First-principles data

PBEsol predicts that migration of the Cl_O–V_O pair in cubic yttrium sesquioxide (path: the lowest for long-range travel, charge +1) (remark: a change of spin could lower the barrier; a rival form or path lies close; not checked against measurements) has a migration volume (positive if pressure raises the barrier) of 1.8 Å³, a slope of the migration barrier with tensile biaxial strain in the (001) plane (minimum over orientations) of -87 meV/%, a slope of the migration barrier with tensile biaxial strain in the (001) plane (maximum over orientations) of 51 meV/%, a slope of the migration barrier with tensile strain under uniaxial stress along [110] (minimum over orientations) of -91 meV/% and a slope of the migration barrier with tensile strain under uniaxial stress along [110] (maximum over orientations) of 80 meV/%.

r2SCAN gives migration of the cobalt interstitial in alpha-quartz germanium(IV) oxide in No. 152 (path: the lowest for long-range travel along one line, charge +2) (remark: a rival form or path lies close; not checked against measurements) a migration volume (positive if pressure raises the barrier) of -2.2 Å³.

PBEsol predicts that migration of the Ge_Sn–V_Sn pair in rutile tin(IV) oxide (path: the lowest for long-range travel, charge -4) (remark: depends on the cell's size; a rival form or path lies close; not checked against measurements) has a migration volume (positive if pressure raises the barrier) of 10.3 Å³, a slope of the migration barrier with tensile biaxial strain in the (001) plane of -209 meV/%, a slope of the migration barrier with tensile strain under uniaxial stress along [100] (minimum over orientations) of -58 meV/% and a slope of the migration barrier with tensile strain under uniaxial stress along [100] (maximum over orientations) of -23 meV/%.

r2SCAN gives migration of the Pd_W–V_W pair in bcc wolfram (path: the lowest for long-range travel) (remark: the same calculation in PBEsol missed its lab check) a migration volume (positive if pressure raises the barrier) of 1.0 Å³, a slope of the migration barrier with tensile biaxial strain in the (110) plane (minimum over orientations) of -104 meV/%, a slope of the migration barrier with tensile biaxial strain in the (110) plane (maximum over orientations) of 55 meV/% and a slope of the migration barrier with tensile strain under uniaxial stress along [100] of -9 meV/%.

HSE06 gives migration of the iron interstitial in B1 magnesium monoxide (path: the lowest for long-range travel, charge 0) (remark: a rival form or path lies close; not checked against measurements) a migration volume (positive if pressure raises the barrier) of -1.1 Å³.

r2SCAN predicts that Co migration by the interstitial mechanism in BN in F-43m (path: the lowest for long-range travel, charge +1) (remark: a rival form or path lies close; not checked against measurements) has a migration volume (positive if pressure raises the barrier) of 1.4 Å³, a slope of the migration barrier with tensile biaxial strain in the (001) plane (minimum over orientations) of -76 meV/%, a slope of the migration barrier with tensile biaxial strain in the (001) plane (maximum over orientations) of -15 meV/%, a slope of the migration barrier with tensile strain under uniaxial stress along [110] (minimum over orientations) of -173 meV/% and a slope of the migration barrier with tensile strain under uniaxial stress along [110] (maximum over orientations) of 158 meV/%.

PBEsol gives migration of the chlorine interstitial in cubic zinc monosulfide (path: the lowest for long-range travel, charge +1) (remark: a rival form or path lies close; not checked against measurements) a migration volume (positive if pressure raises the barrier) of -0.5 Å³, a slope of the migration barrier with tensile biaxial strain in the (001) plane (minimum over orientations) of -27 meV/%, a slope of the migration barrier with tensile biaxial strain in the (001) plane (maximum over orientations) of 61 meV/%, a slope of the migration barrier with tensile strain under uniaxial stress along [110] (minimum over orientations) of -14 meV/% and a slope of the migration barrier with tensile strain under uniaxial stress along [110] (maximum over orientations) of 33 meV/%.

PBEsol predicts that P migration by the interstitial mechanism in cubic BAs in F-43m (path: the lowest for long-range travel, charge +1) (remark: a rival form or path lies close; not checked against measurements) has a migration volume (positive if pressure raises the barrier) of -5.2 Å³, a slope of the migration barrier with tensile biaxial strain in the (001) plane (minimum over orientations) of 25 meV/%, a slope of the migration barrier with tensile biaxial strain in the (001) plane (maximum over orientations) of 125 meV/%, a slope of the migration barrier with tensile strain under uniaxial stress along [110] (minimum over orientations) of -105 meV/% and a slope of the migration barrier with tensile strain under uniaxial stress along [110] (maximum over orientations) of 129 meV/%.

r2SCAN predicts that migration of the calcium interstitial in zincblende indium monophosphide in No. 216 (path: the lowest for long-range travel, charge +2) (remark: a rival form or path lies close; this method missed its lab check) has a migration volume (positive if pressure raises the barrier) of 3.0 Å³, a slope of the migration barrier with tensile biaxial strain in the (001) plane of -12 meV/%, a slope of the migration barrier with tensile strain under uniaxial stress along [110] (minimum over orientations) of -42 meV/% and a slope of the migration barrier with tensile strain under uniaxial stress along [110] (maximum over orientations) of 31 meV/%.

PBEsol gives migration of the zirconium interstitial in A-type lanthanum sesquioxide (path: the lowest for long-range travel within one plane, charge +2) (remark: a rival form or path lies close; not checked against measurements) a migration volume (positive if pressure raises the barrier) of 23.6 Å³.